Simulation summary

When the etch step (*Si)2(*SiH)Si(OH) + HF(g) + HF(g) → (*Si)2(*SiH)SiF + HF(g) + H2O(g) (HF replacing OH, with a second HF as the proton's relay) on Si(100)-(2×1), with one OH and one H on each dimer, and every OH on the same side of the row (1.18 nm² cell) is calculated with RPBE//r2SCAN+rVV10 (remark: not checked against measurements; the surface is metastable, as it has a lower form), the combined adsorption energy of the two reactant molecules before reaction (negative = exothermic) is -0.76 eV.
We ran TASK on r2SCAN geometries on R3m-structured InGaZnO₄ with 7.7×10²⁰ B atoms per cubic centimeter in place of 6.25% of its Ga atoms (Ga/Zn layer-ordered crystal, periodic neutral dopants on Cs sites, pristine r2SCAN cell, no SOC) (remark: not checked against measurements) and found that its doping-induced conduction band edge shift (aligned at the host cores) is -0.034 eV, its CBM spectral weight is 95 % and its atom-projected weight of B at the conduction band edge EC is 0.5 %.
When the band of the Mo-O stretch of O bonded to two Co and Mo (one mode per cell) at the reacting site after the step MoO2Cl2 → MoO2Cl* + Cl* on bare (0001)-oriented Co (0.8 nm² supercell) is calculated with DFT-PBEsol (remark: not checked against measurements; the product may have lower forms), the surface-normal component of the infrared intensity per cell is 0.1 km/mol.
When gold diffusion via vacancies in tungsten carbide (P6̄m2, no. 187) (on the C sublattice, in a pair with one C vacancy) is calculated with DFT-r2SCAN, the QTAIM (Bader) net atomic charge of Au at the saddle point is -0.66 e, the m_Au at the TS is 0 Bohr magnetons, the transition-state relaxation volume is 17.8 Å³, the shortest Au–C separation in the transition-state geometry is 2.09 Å and the shortest Au–W separation in the transition-state geometry is 2.30 Å.
We ran DFT-HSE06 on a fluorine–silicon defect pair (F_O–Si_Hf) in zircon-type hafnium silicate (charge +2, spin 1/2, about C1 symmetry, nucleus: O with 2 Si at 1.71 to 1.77 Å and 1 Hf at 2.56 Å, 2.64 Å from the atom with the most spin) and found that its a_iso(¹⁷O) is -10.6 MHz, its ¹⁷O dipolar hyperfine coupling T (A∥ = a_iso + 2T) is -4.62 MHz, its CQ(¹⁷O) is -6.64 MHz, its nuclear quadrupole coupling asymmetry η is 0.78, its Voronoi spin population of the atom is 0.024 electrons and its PAW-sphere s spin population of the atom is 0.001 electrons.
We ran rev-vdW-DF2 on CHOH adsorbed on Ir(211) precovered with 9.1 CO per nm² (1.09 nm² cell) and found that its minimum adsorbate–surface C–Ir distance is 1.93 Å, its d_C–H of the adsorbed species is 1.10 Å, its d_C–O of the adsorbed species is 1.30 Å and its d_O–H of the adsorbed species is 1.01 Å.
When the reaction MoCl5* → MoCl4* + Cl* on Mo(321) precovered with 10.8 H per nm² (1.11 nm² cell) is calculated with optB88-vdW//rev-vdW-DF2 (remark: the same calculation in rev-vdW-DF2 missed its lab check on clean surfaces' barriers; the saddle has no imaginary mode on a rigid slab; the layer rearranges into a higher form than its reference, and a lower one may exist; any barrier to entering the layer is left out; further bonds break past the saddle), the apparent activation barrier, referenced to the gas-phase reactant is -4.86 eV.
We ran RPBE on vanadium trialuminide (I4/mmm, no. 139) (D0₂₂, uniaxial tension along [001], other stresses relaxed) and found that its tensile stress (true) at 15% extension is 23.9 GPa.
When interstitial Li at the P core of the Lomer edge dislocation in GaP (F-43m) (Burgers vector 1/2⟨110⟩, line along ⟨110⟩, glide plane (001), core structure: 5/7 ring, one defect per 15.4 Å of line) is calculated with DFT-r2SCAN (remark: the crystal between the cell's cores is strongly sheared), the dNN(Li), bulk, q = +1 is 2.39 Å and the Lowdin charge of Li, bulk defect in charge state +1 is 0.77 e.
When intact adsorbed HfCl4 on (2×1)-reconstructed bare diamond(100) surface with unbuckled dimers (adsorbed at an areal density of 0.99/nm²) is calculated with r2SCAN on r2SCAN+rVV10 geometries (remark: a lower magnetic state wasn't used), the adsorption-induced vacuum level shift ΔE_vac (relative to the surface without adsorbate) is 0.31 eV.
We ran r2SCAN ΔSCF on HSE06 geometries on a Si atom (bonded to 3 N at 1.71 to 1.79 Å; 1.6 Å from the defect's centre; 4.4 Å into the amorphous Si3N4 from the interface at the Ga face (0001) of GaN) at an N vacancy (charge +1; 3.4 Å into the amorphous Si3N4 from the interface at the Ga face (0001) of GaN) in a stack of Si₃N₄/GaN structure with polar interfaces (remark: atoms' shifts narrowly missed their lab check; one small model of the interface; the frozen core made Si's shifts 12% too large in test molecules) and found that its Si 2p core-level shift relative to the same atom in the defect-free structure is 0.05 eV.
We ran PBE0-D3(BJ)/SMD//B3LYP-D4 on Zr-N bond breaking by aqueous HCl etchant on surface-oxidized Zr nitride (surface cluster model Zr(OH)₃-NHZr(OH)₃) (reactants plus 3 explicit H2O, preformed etchant complex conc. 1 M, incoming group attaches to the metal first) (remark: this method missed its lab check; the metal has fewer neighbors than in many solids, so may react far more easily than its film; the metal may hold too few waters; ωB97M-V's barriers on metals are below measured ones; forms with a further bridge, which can be much lower, were left out) and found that its Gibbs free energy barrier at 25 °C (largest rise from the reactants or any preceding minimum) is 41.8 kJ mol⁻¹ and its per-bond log10 TST rate (rate in s⁻¹) for 1 M preassociated etchant at T = 25 °C is 5.5.